formula; symmetry; method; result
monoclinic palladium gold antimonide (Pd6AuSb2); C2/m; DFT (r2SCAN); ΔHf -0.32 eV atom⁻¹
La2Co2SnC; Immm; DFT (r2SCAN); magnitude of ms(Co) with SOC 0.84 μ_B